{"formula": "gaseous TiEt", "case": "name: ethyltitanium", "xc": "ωB97M-V//ωB97X-D3(BJ)", "Ti 4s AO contribution to the ionized MO (vertical ionization) [%]": 76, "Ti 3d AO contribution to the ionized MO (vertical ionization) [%]": 18, "hole-orbital weight outside the occupied free-atom shells (vertical ionization) [%]": 6, "root-mean-square orbital radius r_rms of the electron removed by vertical ionization [Å]": 1.9}